Calculated properties

Within r2SCAN+SOC, MoSi2-type Au2Al is found to have a density of states within about 0.4 eV of the Fermi energy of 0.232 states/eV per atom. Within DFT-r2SCAN, a Cd dopant on a Si site (Cd(Si)) (next to 3 Co and 6 Ti) in TiCoSi (space group P-62m, #189) (1 in 9) (remark: doubtful: the average over energy may be far from the value at the Fermi level itself, and can even change the other way) is found to have a density of states within about 0.4 eV of the Fermi energy of 0.646 states/eV per atom.